Calculated properties

| Crystal | Space group | Case | Method | Result |
|---|---|---|---|---|
| Y8AuIn7O24 | P-1 | - | r2SCANh | formation energy from the elements -2.70 eV per atom |
| ScMg2Rh3 | P-3m1 | (10-10) surface | r²SCAN | electron work function 3.98 eV |
| Si3O3N2 | Cc, monoclinic | - | r²SCAN | incompressibility 140 GPa |
| NiMg2O4 | P4122, tetragonal | - | r²SCAN | net spin moment 0.00 μB/atom |
| Ba2P | R-3m | - | r²SCAN | calculated density 3.41 g/cm^3; energy relative to competing phases -6 meV atom⁻¹; atomisation energy per atom 3.53 eV per atom; DOS at the Fermi level 0.29 per eV per atom |
| PbPtBr6 | C2/c | - | r2SCAN+rVV10 | calculated density 6.18 g/cm^3; energy relative to competing phases -28 meV atom⁻¹; atomisation energy per atom 2.89 eV per atom |
| BaK2Ge4B14N14 | P1, triclinic | - | HSE06 | calculated energy gap 1.82 eV |
| Hf2GeSi3 | Amm2, orthorhombic | - | r²SCAN | net spin moment 0.00 μB/atom |
| Ti3KN4 | P63/mmc, hexagonal | - | r²SCAN | volume 11.1 Å³/atom |
| Sr2OF2 | P-3m1, trigonal | - | r²SCAN | net spin moment 0.00 μB/atom |
| L21 TiFe2Si | - | - | r2SCAN+rVV10 | volume 11.2 Å³/atom |
| iridium monoboride (IrB) | Cmcm, orthorhombic | (100) face, slab: large | learned potential, on a structure that it relaxed and DFT didn't | machine-learning force field (MLFF) adsorption energy ΔE_ads of H at a geometry relaxed only with the MLFF -0.53 eV |